Simulation summary

F2 adsorbed on bare rutile SnO2(110), coverage 0.78 per nm², reacted: split into 2 × F (on Sn), 1 F-F bond opened; r²SCAN+rVV10; non-local dispersion part of the adsorption energy: -0.20 eV